C10H22Cl4Se2Sn (space group C2/c) | r2SCAN+rVV10 | average Bader charge of Sn 1.90 e | average Bader charge of C -0.07 e | average Bader charge of H 0.04 e | average Bader charge of Se 0.20 e | average Bader charge of Cl -0.62 e
CrPd6Au2 (space group P42/mnm) | DFT (r2SCAN) | average Bader charge of Cr 1.08 e | average Bader charge of Pd -0.08 e | average Bader charge of Au -0.31 e
Mg4CdSe5 (space group P3m1) | r2SCAN+rVV10 | average Bader charge of Mg 1.65 e | average Bader charge of Cd 0.82 e | average Bader charge of Se -1.48 e
NiCo2RhO6 (space group R3) | r2SCAN+U | average Bader charge of Ni 1.39 e | average Bader charge of Co 1.50 e | average Bader charge of Rh 1.68 e | average Bader charge of O -1.01 e
Ni5Te (space group P-62m) | DFT (r2SCAN) | average Bader charge of Ni -0.02 e | average Bader charge of Te 0.10 e
Ba4Pt2Bi5 (space group P2/m) | r2SCAN+rVV10 | average Bader charge of Ba 1.28 e | average Bader charge of Pt -1.05 e | average Bader charge of Bi -0.60 e
KYC8O8 (space group P4/mcc) | DFT (r2SCAN) | average Bader charge of K 0.90 e | average Bader charge of Y 2.38 e | average Bader charge of C 0.89 e | average Bader charge of O -1.30 e
Pr2Tl (space group Pmmn) | DFT (r2SCAN) | average Bader charge of Pr 0.94 e | average Bader charge of Tl -1.87 e
CuSn4S8 (space group F-43m) | DFT (r2SCAN) | average Bader charge of Cu 0.61 e | average Bader charge of Sn 1.58 e | average Bader charge of S -0.87 e
Fe5Ni6Ir (space group Immm) | DFT (r2SCAN) | average Bader charge of Fe 0.40 e | average Bader charge of Ni -0.20 e | average Bader charge of Ir -0.78 e
C17H15ClO3S (space group P-1) | r2SCAN+rVV10 | average Bader charge of C 0.03 e | average Bader charge of H 0.06 e | average Bader charge of O -1.30 e | average Bader charge of S 2.70 e | average Bader charge of Cl -0.27 e
ZrO2 (space group Pbca) | DFT (r2SCAN) | average Bader charge of Zr 2.70 e | average Bader charge of O -1.35 e